DFT results

| compound | symmetry | case | theory | remark | result |
|---|---|---|---|---|---|
| AuAlS2 | P2/c | (110) surface, 15.7 Å film | LDA | - | EA 5.10 eV |
| Ti₂Ir₂CoCuAl₂ | P4̄m2 | neutral antisite Cu on the Al sublattice, 32-atom supercell | PBEsol | - | N(E) within ~0.4 eV of EF 0.575 states/eV per atom; DOS spin polarization near EF 18.27 %; total spin moment per cell 3.856 Bohr magnetons; highest spin magnetic moment among all atomic sites 0.950 Bohr magnetons |
| Ag2Cu5Al5 | P3m1 | - | r2SCAN | - | lattice parameter a 2.785 Å; unit-cell parameter c 25.36 Å |
| (010)-oriented BaScAuS₃ surface | P2₁/m | film 3.9 angstroms in thickness | r2SCAN | - | surface formation energy 0.38 J/m2 |
| ordered Cs₀.₅Rb₀.₅H | P4/mmm | neutral antisite Rb on the Cs sublattice, 32-atom supercell, referenced to the pure elements | r2SCAN | - | E_f 0.06 eV |
| YPtAu₂ | I4̄m2 | - | LDA | - | N(E) within ~0.4 eV of EF 0.339 states/eV per atom |
| Pt12AgZn3 | P4/mmm | neutral Zn-on-Pt antisite (site 2 of 5), 32-atom cell, from the pure elements | r²SCAN+rVV10 | - | E_f -0.64 eV |
| AlNbCN | P3m1 | - | r²SCAN+SOC | - | N(E) within ~0.4 eV of EF 0.160 states/eV per atom |
| Sc₃AlSe₄Te₂ | C2 | - | PBEsol | - | mass per unit volume 4.793 g/cm³; mean NN distance 2.637 Å; lattice parameter a 6.559 Å; unit-cell parameter b 12.39 Å; unit-cell parameter c 6.551 Å; lattice angle β of the conventional cell 107.4 degrees |
| (100)-oriented RuGeSi surface | P4/nmm | film 10.2 angstroms in thickness | PBEsol | - | surface formation energy 1.43 J/m2 |
| Mn₂AlZn | P4/mmm | - | MACE-MPA-0 (machine-learned potential) | - | energy relative to the composition-weighted average of MnAl and MnZn in their P4/mmm forms -2.348 meV atom⁻¹ |
| V₈Ga₂PbSi | I4/mmm | - | rSCAN | doubtful: it includes the strain energy of another functional's geometry | enthalpy of formation -0.15 eV/atom |
| ZrGeO4 | P21/c | (010) surface, 9.3 Å film | r²SCAN+rVV10 | doubtful: it includes the strain energy of another functional's geometry | surface formation energy 1.43 J/m2 |
| Nb7Fe6 | R-3m | (10-11) surface, 12.6 Å film | r2SCAN | - | work function φ 4.01 eV |
| AuInCr₄S₈ | F4̄3m | neutral antisite In on the Cr sublattice, 28-atom supercell | HSE06 | - | calculated width of the largest electronic gap close to EF 0.935 eV; calculated E_gap (HOMO-LUMO) 0.935 eV; total spin moment per cell 21 Bohr magnetons; highest spin magnetic moment among all atomic sites 2.984 Bohr magnetons |
| Ba₂H₃Br | P3̄m1 | substitutional O impurity at the H site (12-fold site), dopant: O, 3.7% | r2SCAN | - | lattice parameter a 4.442 Å; unit-cell parameter c 7.658 Å; average of the 12 shortest interatomic distances from the doping site 2.871 Å; lattice volume change on a per-atom basis -0.234 % |
| PdAu | C2/m | Cu substituting for Au, 1 in 18 | vdW-DF-C09 | doubtful: it includes the strain energy of another functional's geometry | energy of substitution 0.02 eV |
| Magnéli phase Ti6O11 | P-1 | - | HISS | - | highest spin magnetic moment among all atomic sites 0.643 Bohr magnetons |
| BaSn₂O₃ | Imma | - | PBEsol | - | volume 21.0 A^3/atom |
| Ti₂Ir₆B | P4/mmm | substitutional Pd impurity at the Ir site (13-fold site), site fraction 1/24 | optB88-vdW | - | N(E) within ~0.4 eV of EF 0.405 states/eV per atom |
| (001)-oriented ordered Ge₀.₂₅Si₀.₇₅ surface | Pmmn | film thickness: 21.9 Å, termination: H | LDA | doubtful: the cell isn't fully relaxed | surface energy referenced to the bulk and molecular H₂ 0.461 J/m2 |
| titanium trisulphide | P2₁/m | substitutional Zr impurity at the Ti site, site fraction 1/8 | r²SCAN+D3(BJ) | - | lattice parameter a 4.996 Å; unit-cell parameter b 3.430 Å; unit-cell parameter c 8.802 Å; average of the 8 shortest interatomic distances from the doping site 2.614 Å; lattice volume change on a per-atom basis 1.812 % |
| (110)-oriented La₃InGe surface | Fmmm | film 8.7 angstroms in thickness | HISS | - | calculated bandgap energy 0.00 eV |
| ordered Mg₂IrGe₀.₅Si₀.₅ | P6̄m2 | substitutional Ga impurity at the Ge site, site fraction 1/4 | r2SCAN | - | energy of substitution 0.13 eV |
| (100)-oriented Zr₂Mo₃Ge₄ surface | P2₁/c | film 12.8 angstroms in thickness | r2SCAN | - | N(E) within ~0.2 eV of EF 0.637 states/eV per atom |
| NiZnAs | F-43m | neutral Ni-on-As antisite, 24-atom cell | HSE03 | - | N(E) within ~0.4 eV of EF 0.397 states/eV per atom |
| Ti₄Co₇Ge₆ | Im3̄m | substitutional Ta impurity at the Ti site, site fraction 1/8 | HSE06 | - | N(E) within ~0.4 eV of EF 0.536 states/eV per atom |
| LiTaO3 | Cmcm | N substituting for O (next to 2 Li and 1 Ta), 1 in 18 | SevenNet-l3i5 (machine-learned potential) | - | energy of substitution 5.05 eV |
| tantalum monoarsenide | I4₁md | substitutional Nb impurity at the As site, site fraction 1/18 | PBEsol | - | calculated E_gap (HOMO-LUMO) 0.000 eV |
| ordered Hf₀.₅Zr₀.₅S₀.₅Se₁.₅ | - | nanosheet | vdW-DF-C09 | doubtful | valence band maximum below the vacuum level 6.01 eV |
| (112̄0)-oriented RuIr₃ surface | R3̄m | film 8.1 angstroms in thickness | PET-OMat-S (machine-learned potential) | - | surface formation energy 2.89 J/m2 |
| ordered Ta₀.₅Nb₀.₅W₃S₆Se₂ | Imm2 | - | SevenNet-0 (machine-learned potential) | doubtful: it includes the strain energy of another functional's geometry | energy relative to the composition-weighted average of NbW₃S₆Se₂ and TaW₃S₆Se₂ in their P6̄m2 forms -0.346 meV atom⁻¹ |